## otherwise clean Si(001)-2×1, band of the bend of SiH bonded to Ge and two Si (the higher in wavenumber of 2 such; one mode per cell) at the reacting site before the step H* + Cl* → HCl(g) (at the two atoms of one dimer (Si-H and Ge-Cl)), 2.4 nm² cell
GGA-PBEsol results
remark: not checked against measurements
infrared intensity per cell for polarization perpendicular to the surface: 0.0 km/mol

## Ge(111) with an adlayer of H, band of the symmetric As-H stretch of AsH2 bonded to Ge (one mode per cell) at the reacting site after the step AsH3(g) + H* → AsH2* + H2(g) (at a surface Ge atom), computational cell 1.2 nm² in area
r2SCAN+rVV10 results
remark: not checked against measurements; this method's intensities are noisy on Si and Ge, and weak ones by twofold or more; the product may have lower forms
infrared intensity per cell for polarization perpendicular to the surface: 2.6 km/mol